At the r2SCAN+U level, the (100) surface of Cu3Co3Te2O12 (space group I213) shows a cation-site NH3 adsorption energy of -1.75 eV.
According to r2SCAN+U with 0 eV on Cr and 0 eV on W, the inverse trirutile WCr2O6 (110) surface (on: cation, u: Cr 0 W 0) (remark: with the NH3 split) has a cation-site NH3 adsorption energy of -2.08 eV.